Simulation summary

| Compound | Symmetry | Functional | Result |
|---|---|---|---|
| CdBaPoO | P6$_{3}$mc | r2SCAN+rVV10 | EFG tensor eigenvalue V$_{zz}$ for Po -6.85 ×10²¹ V/m²; Po quadrupolar asymmetry parameter η$_{Q}$ 0.00; EFG tensor eigenvalue V$_{zz}$ for O 6.88 ×10²¹ V/m²; O quadrupolar asymmetry parameter η$_{Q}$ 0.00; O NQCC (absolute value) 4.26 MHz; O NQR frequency ν$_{NQR}$ (highest line) 1.28 MHz |
| SnAg$_{3}$Ba | I4mm | DFT (r2SCAN) | resistivity × MFP, worst axis 28.8 ×10⁻¹⁶ Ω m² |
| InRh$_{3}$La$_{2}$As$_{4}$ | P-4m2 | DFT (r2SCAN) | resistivity × MFP, worst axis 39.3 ×10⁻¹⁶ Ω m² |
| SnGa$_{3}$Mg$_{6}$ | P2$_{1}$/c | DFT (r2SCAN) | plasma frequency 3.96 eV; r.m.s. Fermi speed 7.22 ×10⁵ m/s; figure of merit ρ$_{0λ}$ 23.7 ×10⁻¹⁶ Ω m²; ħω_p,min 2.82 eV; largest principal value of ω$_{p}$ 5.04 eV; ρ × λ (best axis) 15.6 ×10⁻¹⁶ Ω m² |
| Co$_{21}$Re$_{2}$B$_{6}$ | Fm-3m | DFT (r2SCAN) | imaginary part of the interband dielectric function at 0.5 eV 101; imaginary part of the interband dielectric function at 0.75 eV 67; imaginary part of the interband dielectric function at 1 eV 54; imaginary part of the interband dielectric function at 1.25 eV 47; imaginary part of the interband dielectric function at 1.5 eV 38; imaginary part of the interband dielectric function at 2 eV 31 |
| Ni$_{4}$LaGe$_{2}$ | I4/mcm | DFT (r2SCAN) | shortest Ni–Ni bond length 2.38 Å; distance between the nearest nickel and germanium atoms 2.45 Å; distance between the nearest lanthanum and nickel atoms 2.95 Å |
| Ag$_{2}$PtBa$_{2}$ | C2/m | DFT (r2SCAN) | density of states at the Fermi energy including spin-orbit interaction 0.44 per eV per atom |
| Cr$_{2}$CaSe$_{4}$ | P2/m | DFT (r2SCAN) | bulk modulus divided by modulus of rigidity 1.56; v$_{l}$ 4.64 km/s; speed of sound (transverse waves) 2.73 km/s; v$_{m}$ 3.02 km/s; T$_{Debye}$ 317 K; κ$_{min}$ 0.70 W/mK |
| Fe$_{3}$Ta$_{2}$Si | P6$_{3}$/mmc | DFT (r2SCAN) | lightness in the CIE L*a*b* color space 79; CIE 1976 a* coordinate 2; yellowness (b*) -2; C* value in CIELAB color space 3 |
| C8H22MnSi2 | P-1 | r2SCAN+rVV10 | EFG tensor eigenvalue V$_{zz}$ for Mn -10.6 ×10²¹ V/m²; Mn quadrupolar asymmetry parameter η$_{Q}$ 0.29; Mn NQCC (absolute value) 84.8 MHz; Mn NQR frequency ν$_{NQR}$ (highest line) 25.0 MHz |
| orthorhombic perovskite GaYO$_{3}$ | - | DFT (r2SCAN) | EFG tensor eigenvalue V$_{zz}$ for Y -7.65 ×10²¹ V/m²; Y quadrupolar asymmetry parameter η$_{Q}$ 0.21; EFG tensor eigenvalue V$_{zz}$ for Ga 1.72 ×10²¹ V/m²; Ga quadrupolar asymmetry parameter η$_{Q}$ 0.46; Ga NQCC (absolute value) 7.10 MHz; Ga NQR frequency ν$_{NQR}$ (highest line) 3.67 MHz |
| UPaLi$_{2}$N$_{4}$ | I-4m2 | DFT (r2SCAN) | CBM effective mass 4.40 m_e |